Simulation summary

According to DFT-r2SCAN, RbCdB3O6 (C2/c, #15) has a m_h* at 5° from [10−1] of 1.6 mₑ, a b-axis hole mass m_h,b of 8.9 mₑ and a m_h* at 26° from [101] of 9.3 mₑ.
According to r2SCAN+U+rVV10, (NH4)2MnCl6 (I4/m, #87) has a m_h* (ab plane) of 2.1 mₑ and a c-axis hole mass m_h,c of 1.1 mₑ.
According to DFT-r2SCAN, Ca2(Cl2)(SO4)2 (C2/m, #12) has a b-axis hole mass m_h,b of 1.7 mₑ and a m_h* along a of 5.0 mₑ.
According to r2SCAN+rVV10, C14H2F10N2 (P21/c, #14) has a m_h* along a of 8.6 mₑ.
At the r2SCAN+rVV10 level, La3CBr5 (C2/c, #15) shows a hole effective mass m_h* at 6° from [100] of 5.7 mₑ, a b-axis hole mass m_h,b of 10 mₑ and a hole eff. mass (6° from ab-plane normal) of 24 mₑ.
According to DFT-r2SCAN, 4H-aluminium nitride has a m_h* (ab plane) of 4.2 mₑ and a c-axis hole mass m_h,c of 0.63 mₑ.
According to r2SCAN+rVV10, (NO)(IF5)(NO3) (P-1, #2) has an effective hole mass along a direction 2 degrees from the crystallographic b axis of 6.7 mₑ and a hole effective mass m_h* at 4° from [100] of 48 mₑ.
According to r2SCAN+rVV10, LaHCl2 (P63/mmc, #194) has a m_h* (ab plane) of 4.5 mₑ and a c-axis hole mass m_h,c of 5.1 mₑ.